DFT results

Task: estimate the ωB97M-V/SMD//B3LYP-D4 result for the transition state in the aqueous cleavage of the Ge-Si bond of GeH3-SiH3 (a cluster model of SiGe) by HF2⁻ (3 further explicit waters, etchant at 1 mol/L, direct path with no adduct; at this point: Ge-F forms, Ge-Si breaks and H transfer).
Answer: Wiberg bond order between the central Ge and the leaving Si 0.26, q_IAO(central Ge) 0.76 e, IAO charge on the leaving Si -0.06 e and bond order (Wiberg) of the nascent Ge–F bond 0.47

Task: estimate the ωB97M-V/SMD//B3LYP-D4 result for the transition state in the aqueous oxidation of the Ge-Si bond of GeH2(SiH3)-SiH3 (a cluster model of SiGe) by ClO⁻ (3 further explicit waters, etchant at 1 mol/L, one-step oxidation; at this point: Ge-O forms, Si-O forms, Ge-Si breaks and O-Cl breaks).
Answer: Wiberg bond order between the central Ge and the leaving Si 0.77, q_IAO(central Ge) 0.00 e, IAO charge on the leaving Si 0.63 e and bond order (Wiberg) of the nascent Ge–O bond 0.11

Task: estimate the ωB97M-V/SMD//B3LYP-D4 result for the first transition state in the aqueous oxidation of the Ge-Si bond of Ge(OSiH3)2(SiH3)-SiH3 (a cluster model of SiGe under its native oxide) by peracetic acid (3 further explicit waters, etchant at 1 mol/L, multistep oxidation; at this point: Ge-O forms and 3 H transfers).
Answer: Wiberg bond order between the central Ge and the leaving Si 0.93, q_IAO(central Ge) 0.82 e, IAO charge on the leaving Si 0.44 e and bond order (Wiberg) of the nascent Ge–O bond 0.22

Q: What does ωB97M-V/SMD//B3LYP-D4 give for the second transition state in the aqueous oxidation of the Ge-Si bond of GeHF2-SiH3 (a cluster model of SiGe) by HO2⁻ (3 further explicit waters, etchant at 1 mol/L, multistep oxidation; at this point: Si-O forms, Ge-Si breaks and Ge-O breaks)?
A: The Wiberg bond order between the central Ge and the leaving Si is 0.79, the q_IAO(central Ge) is 1.07 e and the IAO charge on the leaving Si is 0.54 e.

Task: estimate the ωB97M-V/SMD//B3LYP-D4 result for the first transition state for cleavage of the Ge–Si bond in the SiGe cluster model Ge(OH)3-SiH3 by OH⁻ in aqueous solution (3 further explicit waters, etchant at 1 mol/L, associative path; at this point: Ge-O forms).
Answer: Wiberg bond order between the central Ge and the leaving Si 0.92, q_IAO(central Ge) 1.31 e, IAO charge on the leaving Si 0.42 e and bond order (Wiberg) of the nascent Ge–O bond 0.10

Task: estimate the ωB97M-V/SMD//B3LYP-D4 result for the second intermediate in the aqueous oxidation of the Ge-Si bond of Ge(SiH3)(OH)2-SiH3 (a cluster model of SiGe) by HOCl (3 further explicit waters, etchant at 1 mol/L, multistep oxidation; at this point: with the bond whole).
Answer: Wiberg bond order between the central Ge and the leaving Si 0.45, q_IAO(central Ge) 0.56 e and IAO charge on the leaving Si 0.82 e

Task: estimate the ωB97M-V/SMD//B3LYP-D4 result for the first transition state in the aqueous cleavage of the Ge-Si bond of GeH2(SiH3)-SiH3 (a cluster model of SiGe) by F⁻ with NH4⁺ (3 further explicit waters, etchant at 1 mol/L, its parts already together, direct path with no adduct; at this point: Ge-F forms, Ge-O forms and Ge-Si breaks).
Answer: Wiberg bond order between the central Ge and the leaving Si 0.03, q_IAO(central Ge) 0.68 e and IAO charge on the leaving Si -0.28 e

Task: estimate the ωB97M-V/SMD//B3LYP-D4 result for the first transition state for cleavage of the Ge–Si bond in the SiGe cluster model GeH3-SiH3 by OH⁻ in aqueous solution (3 further explicit waters, etchant at 1 mol/L, direct path with no adduct; at this point: Ge-O forms and Ge-Si breaks).
Answer: Wiberg bond order between the central Ge and the leaving Si 0.38, q_IAO(central Ge) 0.66 e, IAO charge on the leaving Si -0.16 e and bond order (Wiberg) of the nascent Ge–O bond 0.54

Task: estimate the ωB97M-V/SMD//B3LYP-D4 result for the intermediate in the aqueous oxidation of the Ge-Si bond of Ge(SiH3)2F-SiH3 (a cluster model of SiGe) by peracetic acid (3 further explicit waters, etchant at 1 mol/L, multistep oxidation; at this point: with the bond whole).
Answer: Wiberg bond order between the central Ge and the leaving Si 0.86, q_IAO(central Ge) 0.27 e and IAO charge on the leaving Si 0.62 e

Q: What does ωB97M-V/SMD//B3LYP-D4 give for aqueous GeH2(OH)-SiH3 (before any attack on the bond shown by the dash)?
A: The Wiberg bond order between the central Ge and the leaving Si is 0.98, the q_IAO(central Ge) is 0.67 e, the IAO charge on the leaving Si is 0.43 e, the HOMO energy is -10.157 eV and the energy of the lowest unoccupied molecular orbital (which may be diffuse) is 1.017 eV.

Q: What does ωB97M-V/SMD//B3LYP-D4 give for the transition state in the aqueous cleavage of the Ge-Si bond of GeH2-Si on an edge of a ten-atom cage cut from silicon and capped with H, as on a (100) face, with Si elsewhere (a cluster model of SiGe) by HF (3 further explicit waters, etchant at 1 mol/L, direct path with no adduct; at this point: Ge-F forms, Ge-Si breaks and 4 H transfers)?
A: The Wiberg bond order between the central Ge and the leaving Si is 0.13, the q_IAO(central Ge) is 0.65 e, the IAO charge on the leaving Si is -0.24 e and the bond order (Wiberg) of the nascent Ge–F bond is 0.50.

Task: estimate the ωB97M-V/SMD//B3LYP-D4 result for the first intermediate in the aqueous oxidation of the Ge-Si bond of GeH(GeH3)2-SiH3 (a cluster model of SiGe) by HO2⁻ (3 further explicit waters, etchant at 1 mol/L, multistep oxidation; at this point: with the bond whole).
Answer: Wiberg bond order between the central Ge and the leaving Si 0.89, q_IAO(central Ge) -0.07 e and IAO charge on the leaving Si 0.59 e

Q: What does ωB97M-V/SMD//B3LYP-D4 give for the second transition state in the aqueous oxidation of the Ge-Si bond of Ge(SiH3)(OH)2-SiH3 (a cluster model of SiGe) by HO2⁻ (2 further explicit waters, etchant at 1 mol/L, multistep oxidation; at this point: Si-O forms and Ge-O breaks)?
A: The Wiberg bond order between the central Ge and the leaving Si is 0.94, the q_IAO(central Ge) is 0.84 e and the IAO charge on the leaving Si is 0.47 e.

Task: estimate the ωB97M-V/SMD//B3LYP-D4 result for the transition state in the aqueous oxidation of the Ge-Si bond of GeH(SiH3)2-SiH3 (a cluster model of SiGe) by H2O2 (3 further explicit waters, etchant at 1 mol/L, one-step oxidation; at this point: Ge-O forms, Si-O forms, Ge-Si breaks, O-O breaks and 4 H transfers).
Answer: Wiberg bond order between the central Ge and the leaving Si 0.61, q_IAO(central Ge) -0.21 e, IAO charge on the leaving Si 0.74 e and bond order (Wiberg) of the nascent Ge–O bond 0.12

Task: estimate the ωB97M-V/SMD//B3LYP-D4 result for the second transition structure along the aqueous pathway for H3O⁺-assisted Ge–Si scission by HF in SiGe modeled as a GeH2(SiH3)-SiH3 cluster (3 further explicit waters, etchant at 1 mol/L, its parts already together, direct path with no adduct; at this point: H transfer).
Answer: Wiberg bond order between the central Ge and the leaving Si 0.04, q_IAO(central Ge) 0.69 e and IAO charge on the leaving Si -0.30 e

Task: estimate the ωB97M-V/SMD//B3LYP-D4 result for the second transition state in the aqueous oxidation of the Ge-Si bond of Ge(SiH3)2F-SiH3 (a cluster model of SiGe) by HO2⁻ (3 further explicit waters, etchant at 1 mol/L, multistep oxidation; at this point: Ge-Si breaks).
Answer: Wiberg bond order between the central Ge and the leaving Si 0.65, q_IAO(central Ge) 0.23 e and IAO charge on the leaving Si 0.74 e

Task: estimate the ωB97M-V/SMD//B3LYP-D4 result for the first intermediate in the aqueous oxidation of the Ge-Si bond of Ge(SiH3)(OH)2-SiH3 (a cluster model of SiGe) by H2O2 with H3O⁺ (3 further explicit waters, etchant at 1 mol/L, its parts already together, multistep oxidation; at this point: with the bond whole).
Answer: Wiberg bond order between the central Ge and the leaving Si 0.84, q_IAO(central Ge) 0.73 e and IAO charge on the leaving Si 0.65 e

Task: estimate the ωB97M-V/SMD//B3LYP-D4 result for the second transition state in the aqueous oxidation of the Ge-Si bond of Ge(SiH3)(OH)2-SiH3 (a cluster model of SiGe) by H2O2 (1 further explicit water, etchant at 1 mol/L, multistep oxidation; at this point: Ge-Si breaks).
Answer: Wiberg bond order between the central Ge and the leaving Si 0.63, q_IAO(central Ge) 0.66 e and IAO charge on the leaving Si 0.73 e

Task: estimate the ωB97M-V/SMD//B3LYP-D4 result for the transition state in the aqueous cleavage of the Ge-Si bond of GeH-Si at a corner of a ten-atom cage cut from silicon and capped with H, as on a (111) face, with Si elsewhere (a cluster model of SiGe) by HF (3 further explicit waters, etchant at 1 mol/L, direct path with no adduct; at this point: Ge-F forms, Ge-Si breaks and H transfer).
Answer: Wiberg bond order between the central Ge and the leaving Si 0.07, q_IAO(central Ge) 0.52 e, IAO charge on the leaving Si -0.26 e and bond order (Wiberg) of the nascent Ge–F bond 0.54

Task: estimate the ωB97M-V/SMD//B3LYP-D4 result for the first transition state for cleavage of the Ge–Si bond in the SiGe cluster model Ge(GeH3)2(OH)-SiH3 by HF2⁻ in aqueous solution (3 further explicit waters, etchant at 1 mol/L, direct path with no adduct; at this point: Ge-F forms and Ge-Si breaks).
Answer: Wiberg bond order between the central Ge and the leaving Si 0.22, q_IAO(central Ge) 0.87 e, IAO charge on the leaving Si -0.24 e and bond order (Wiberg) of the nascent Ge–F bond 0.48

Q: What does ωB97M-V/SMD//B3LYP-D4 give for the second transition state in the aqueous cleavage of the Ge-Si bond of Ge(OH)2F-SiH3 (a cluster model of SiGe) by F⁻ (3 further explicit waters, etchant at 1 mol/L, associative path; at this point: Ge-Si breaks)?
A: The Wiberg bond order between the central Ge and the leaving Si is 0.11, the q_IAO(central Ge) is 1.85 e and the IAO charge on the leaving Si is -0.25 e.

Q: What does ωB97M-V/SMD//B3LYP-D4 give for the first transition state in the aqueous oxidation of the Ge-Si bond of Ge(SiH3)(OH)2-SiH3 (a cluster model of SiGe) by ClO⁻ (3 further explicit waters, etchant at 1 mol/L, multistep oxidation; at this point: Si-O forms)?
A: The Wiberg bond order between the central Ge and the leaving Si is 0.91, the q_IAO(central Ge) is 0.83 e and the IAO charge on the leaving Si is 0.46 e.